Q: What does SevenNet-0 (machine-learned potential) give for SnInLa4Si4 [P4/m]?
A: The shear modulus (Hill average) is 21.83 GPa, the Young's modulus (Hill average) is 58.41 GPa, the elastic constant C11 is 69.72 GPa, the elastic constant C12 is 47.54 GPa, the elastic constant C13 is 54.31 GPa and the elastic constant C33 is 104.1 GPa.